Calculated properties

orthorhombic RhIr2Sn3 (space group Pmc21); DFT (r2SCAN); formation energy per atom: -0.33 eV/atom